Calculated properties

formula  symmetry  method  cell volume per atom [Å³ per atom]
tetragonal LaPd$_2$SbP  P4/nmm  PET-OMat-S (machine-learned potential)  20.7